According to r²SCAN+U, KNaCoO₃ in C2/c has an electron effective mass m* of 2.40 m_e.
According to r²SCAN, Tb₅O₄(SeO₃)₂Cl₃ in C2/m has an electron effective mass m* of 1.70 m_e.
At the r²SCAN level, sodium lutetium sulfide in R-3m shows an electron effective mass m* of 0.53 m_e.
At the r²SCAN+rVV10 level, C₁₀H₈Br₂Cl₂CuN₂ in P2₁/c shows an electron effective mass m* of 11.00 m_e.
At the r²SCAN+U+rVV10 level, FeUCl₆ in C2/m shows an electron effective mass m* of 16.00 m_e.
At the r²SCAN level, Tl₂TiTe₃O₁₂ in C2 shows an electron effective mass m* of 0.66 m_e.
According to r²SCAN, Tl₂PaTaO₈ in Cmmm has an electron effective mass m* of 0.42 m_e.
At the r²SCAN level, MgH₄C₄O₆ in C2/c shows an electron effective mass m* of 3.90 m_e.